{"formula": "a-InGaZnO (In:Ga:Zn = 2:1:3)", "case": "Zn atom (bonded to 5 O; 3.39 Å from the defect) at an O vacancy holding one H (charge +1; as H on metal; the missing O was bonded to 1 In and 2 Zn; nearest metals Zn at 1.8 Å, In at 2.0 Å, Zn at 2.6 Å, Zn at 3.4 Å and Zn at 3.4 Å)", "xc": "LAK on r2SCAN geometries", "remark": "such values missed their lab check; a learned potential made the glass", "zinc-67 quadrupolar coupling C_Q [MHz]": 11.3}
{"formula": "monoclinic HfO2", "sg": "P21/c", "case": "Sr on Hf's site next to a vacancy of O, charge -2, on the O site with 3 Hf at 2.04 to 2.14 Å, atom: O with 2 Hf at 1.95 to 2.04 Å and 1 Sr at 2.28 Å, 2.3 Å from the defect", "xc": "r2SCAN meta-GGA", "remark": "the vacancy's electrons may be shared out unevenly", "ground-state q_Bader(O) [e]": -1.29, "change in O Bader charge relative to the perfect crystal [e]": 0.00}
{"formula": "Sc(MeCp)3 adsorbed on Sc/Si-terminated ScSi(010) (axes c < a < b)", "xc": "rev-vdW-DF2", "remark": "this method missed its lab check; an adsorbed state has a lower form, perhaps behind a barrier", "adsorbate binding energy (negative = attractive) [eV]": -1.93, "E_form (ref. Sc(s), CH4(g), H2(g)) [eV]": 14.27}
{"formula": "dissociation of adsorbed HCOOH into adsorbed HCOO and H on CH2CHCH2-precovered Rh(211) (2.8 CH2CHCH2 per nm²)", "case": "A = 1.07 nm²", "xc": "rev-vdW-DF2", "length of the breaking O-H bond in the transition state [Å]": 1.44, "absolute value of the transition-state imaginary frequency, frozen slab [cm-1]": 632, "q_Bader(ads) at the TS [e]": -0.36, "ZPE correction to the forward barrier [eV]": -0.19}
{"formula": "a-InGaZnO (In:Ga:Zn = 5:1:3)", "case": "O atom (bonded to 2 In and 1 Ga; 3.44 Å from the defect) at an O vacancy (charge 0; the missing O was bonded to 2 In, 1 Ga and 1 Zn; nearest metals In at 1.7 Å, In at 1.9 Å, Zn at 2.6 Å, Ga at 3.2 Å and Ga at 3.3 Å)", "xc": "r2SCAN meta-GGA", "remark": "not checked against measurements; a learned potential made the glass; with the core hole its sign may differ", "initial-state contribution to the O 1s binding energy shift from the average over O atoms in the defect-free film [eV]": -0.03, "initial-state ΔBE(O 1s) vs. the same atom without the defect [eV]": -0.20}
{"formula": "wurtzite AlN", "sg": "P63mc", "case": "Be on Al's site next to C on N's site, charge +1, spin 1/2, about Cs symmetry, nucleus: Al with 4 N at 1.87 to 2.02 Å, 3.0 Å from the atom with the most spin, mean of 2 alike", "xc": "r2SCAN on HSE06 geometries", "remark": "this charge is never the stable one", "²⁷Al C_Q [MHz]": 9.06, "atomic spin population (Voronoi partitioning) [electrons]": 0.017}
{"formula": "step H2* + F* → HF* + H* on Ru(0001) with a preadsorbed F coverage of 11.8 nm⁻²", "case": "A = 1.02 nm²", "xc": "harmonic transition-state theory on rev-vdW-DF2", "remark": "this method missed its lab check on clean surfaces' barriers; an adsorbed state may be short-lived", "common logarithm of the rate constant of the back reaction in s⁻¹ per site, at 300 °C and unit coverages": -2.5}
{"formula": "Ta", "sg": "Im-3m", "case": "kink in the step along [1-11] on the (110) surface, unreconstructed, from the vicinal (17 14 -5) and (15 10 -3) surfaces with kinks 12.3 and 10.4 Å apart and terraces 9.6 and 9.1 Å wide, mean of its two sorts of kink", "xc": "r2SCAN+rVV10 on rescaled PBEsol geometries", "remark": "this method missed its lab check; not converged with the slab's thickness or the k-mesh", "kink energy [meV]": 97, "mean thermal kink spacing x_0 (independent-kink estimate, 25 °C) [nm]": 6.4, "mean thermal kink spacing x_0 (independent-kink estimate, 200 °C) [nm]": 1.8, "mean thermal kink spacing x_0 (independent-kink estimate, 400 °C) [nm]": 1.0}